Computed values

When B3 BeSe (uniaxial ε_[110] = +2%, ε_⊥ = 0) is calculated with PET-OMAD-S (machine-learned potential), the energy relative to the unstrained cell is 3.018 meV/atom and the uniaxial stress, positive in tension is 2.846 GPa.